Simulation summary

[harmonic transition-state theory on RPBE//rev-vdW-DF2] reaction Ru(dmbd)(CO)3* → Ru(CO)3* + dmbd* on Ru(0001) precovered with 0.6 dmbd per nm², 1.59 nm² cell, dmbd: 2,3-dimethylbutadiene (remark: DFT didn't follow the whole path; may be too fast, as any rise to the separated fragments isn't counted): log10 of the probability of reaction per impinging gas molecule at 300 °C, provided the layer does not block it = -9.8
[harmonic transition-state theory on rev-vdW-DF2] reaction Rh(cod)(Cp)* → Rh(cyclo[CH2CH2CHCHCH2CHCHCH])(Cp)* + H* on Rh(111) precovered with 7.6 O per nm², 1.57 nm² cell, cod: 1,5-cyclooctadiene (remark: this method missed its lab check on clean surfaces' barriers; the layer rearranges into a higher form than its reference, and a lower one may exist; the search may have missed a lower arrangement of the layer; any barrier to entering the layer is left out; may be too fast, as any rise to the separated fragments isn't counted): log10 of the probability of reaction per impinging gas molecule at 300 °C, provided the layer does not block it = 0.0
[harmonic transition-state theory on RPBE//rev-vdW-DF2] reaction Mo((CH3)3CN)2(N(CH3)2)2* → Mo((CH3)3CN)(N(CH3)2)2* + (CH3)3CN* on Mo(110) precovered with 1.7 N(CH3)2 per nm², periodic surface cell of 1.75 square nanometres (remark: may be too fast, as any rise to the separated fragments isn't counted): log10 of the probability of reaction per impinging gas molecule at 300 °C, provided the layer does not block it = -19.0
[harmonic transition-state theory on r2SCAN+rVV10//rev-vdW-DF2] the reaction SiH3Cl* → SiH2Cl* + H* on Si-terminated tetragonal MoSi2(112) precovered with 14.5 F per nm², 1.24 nm² cell (remark: the same calculation in rev-vdW-DF2 missed its lab check on clean surfaces' barriers; the layer has a lower arrangement that the search missed; the surface itself rearranges; the layer rearranges into a higher form than its reference, and a lower one may exist; may include a further rebuilding of the surface): log10 of the probability of reaction per impinging gas molecule at 300 °C, provided the layer does not block it = -11.4
[harmonic transition-state theory on optB88-vdW//rev-vdW-DF2] reaction RuCp2* → Ru(cyclo[CCHCHCHCH])(Cp)* + H* on Al-terminated RuAl(100) precovered with 22.3 Ru per nm², periodic surface cell of 1.61 square nanometres (remark: the same calculation in rev-vdW-DF2 missed its lab check on clean surfaces' barriers; the barrier may be far too high, as the path may not begin at the reactant's lowest pose; the program warned about an electronic state; the search may have missed a lower arrangement of the layer; may be too fast, as any rise to the separated fragments isn't counted): log10 of the reaction probability per incident gas molecule at 300 °C = 0.0
[harmonic transition-state theory on rev-vdW-DF2] the reaction Cu(acac)2* → Cu(CH3C(O)CHC(CH2)O)(acac)* + H* on Al-terminated θ-CuAl2(001) precovered with 2.7 CH3CH(CH2)CH3 per nm², 1.83 nm² cell, acac: acetylacetonate (remark: this method missed its lab check on clean surfaces' barriers; the surface itself rearranges; the search may have missed a lower arrangement of the layer; may be too fast, as any rise to the separated fragments isn't counted): log10 of the probability of reaction per impinging gas molecule at 300 °C, provided the layer does not block it = 0.0
[harmonic transition-state theory on r2SCAN+rVV10//rev-vdW-DF2] reaction Ni(iPr-amd)2* → Ni(CH3CH(CH3)NC(CH2)NCH(CH3)CH3)(iPr-amd)* + H* on Ni/Si-terminated NiSi(111) precovered with 2.6 H per nm², 1.54 nm² cell, iPr-amd: N,N'-diisopropylacetamidinate (remark: the same calculation in rev-vdW-DF2 missed its lab check on clean surfaces' barriers; the layer rearranges into a higher form than its reference, and a lower one may exist; may be too fast, as any rise to the separated fragments isn't counted): log10 of the probability of reaction per impinging gas molecule at 300 °C, provided the layer does not block it = 0.0
[harmonic transition-state theory on optB88-vdW//rev-vdW-DF2] reaction Si3H8* → SiH3SiH2* + SiH3* on Si-terminated C54-TiSi2(111) precovered with 10.3 Cl per nm², periodic surface cell of 1.36 square nanometres (remark: the same calculation in rev-vdW-DF2 missed its lab check on clean surfaces' barriers; the layer has a lower arrangement that the search missed; the saddle has no imaginary mode on a rigid slab; the surface itself rearranges; counts from the reactant's rearranged layer; the top may be too high, as its layer is in a higher form than the reactant's; may include a further rebuilding of the surface): log10 of the probability of reaction per impinging gas molecule at 300 °C, provided the layer does not block it = -22.8
[harmonic transition-state theory on optB88-vdW//rev-vdW-DF2] reaction Ni(acac)2* → Ni(CH3C(O)CC(CH3)O)(acac)* + H* on Al/Ni-terminated NiAl(110) precovered with 1.2 acac per nm², 1.64 nm² cell, acac: acetylacetonate (remark: the same calculation in rev-vdW-DF2 missed its lab check on clean surfaces' barriers; any barrier to entering the layer is left out; may be too fast, as any rise to the separated fragments isn't counted): log10 of the probability of reaction per impinging gas molecule at 300 °C, provided the layer does not block it = -3.1
[harmonic transition-state theory on RPBE//rev-vdW-DF2] O₂(ads) → 2 O(ads) on Ir(111) with 9.7 preadsorbed O atoms per nm², periodic surface cell of 1.03 square nanometres (remark: the barrier may be too high, as the path starts above the reactants' lowest state; the layer rearranges into a higher form than its reference, and a lower one may exist; the search may have missed a lower arrangement of the layer; any barrier to entering the layer is left out): log10 of the probability of reaction per impinging gas molecule at 300 °C, provided the layer does not block it = -11.1
[harmonic transition-state theory on RPBE//rev-vdW-DF2] the reaction CH3OH* → CH3* + OH* on Sc/Si-terminated ScSi(010) (axes c < a < b): log10 of the reaction probability per incident gas molecule at 300 °C = -6.9